Computed values

According to DFT-LDA, a (11$\bar{2}$0)-oriented Ga$_{4}$BP$_{5}$ surface (space group R3m) (5.6 Å film) has a VBM depth below vacuum of 5.18 eV.